Calculated properties

| Compound | Symmetry | Functional | dip position in the reflection spectrum [nm] | Reflectance at the dip [%] |
|---|---|---|---|---|
| europium carbide EuC₂ | No. 139 | r2SCAN meta-GGA | 470 | 8 |
| Hf₂Zn₃Al intermetallic | No. 69 | r2SCAN meta-GGA | 400 | 42 |
| SrPtSn3 | I4mm | r2SCAN meta-GGA | 700 | 52 |
| yttrium zinc antimonide Y₅Zn₂Sb | No. 140 | r2SCAN meta-GGA | 410 | 34 |